Computed values

| Crystal | Case | Theory | Remark | Activation barrier with respect to the separately adsorbed reactants [eV] |
|---|---|---|---|---|
| reaction Ni(iPr-amd)2* + H* → Ni(iPr-amd)* + HiPr-amd* on Al-terminated Ni2Al3(10-11) | HiPr-amd: N,N'-diisopropylacetamidine, iPr-amd: N,N'-diisopropylacetamidinate | RPBE//rev-vdW-DF2 | the barrier may be far too high, as the path may not begin at the reactant's lowest pose | 1.63 |
| reaction Ru(hfac)2(CO)2* + O* → Ru(hfac)2(CO)* + CO2* on Ru(0001) precovered with 5.0 O per nm² | 1.59 nm² cell, hfac: hexafluoroacetylacetonate | r2SCAN+rVV10//rev-vdW-DF2 | the same calculation in rev-vdW-DF2 missed its lab check on clean surfaces' barriers; the barrier may be too high, as the path starts above the reactants' lowest state; a lower path, on which other bonds change too, may exist | 2.11 |
| reaction Ti(CH3CH(CH3)O)4* + H* → Ti(CH3CH(CH3)O)3* + CH3CH(CH3)OH* on Si/Ti-terminated C54-TiSi2(131) (axes a < b < c) | - | r2SCAN+rVV10//rev-vdW-DF2 | the same calculation in rev-vdW-DF2 missed its lab check; the saddle is only one stage's, and another may be higher; DFT didn't follow the whole path | 1.49 |
| the reaction CHCHCH* + O* → CHCHC* + OH* on Rh(100) | - | r2SCAN+rVV10//rev-vdW-DF2 | the same calculation in rev-vdW-DF2 missed its lab check | 0.87 |